Computed values

Task: estimate the DFT-r2SCAN result for Hf1 Mg4 N4 (No. 2).
Answer: volume 13 Å³/atom

Q: What does DFT-r2SCAN give for the (010) surface of Ta5Nb5Mo2 (C2/m) (remark: on (010), with the saddle 2.45 eV below the gas)?
A: The barrier to splitting gaseous N2 in r2SCAN is 0.00 eV.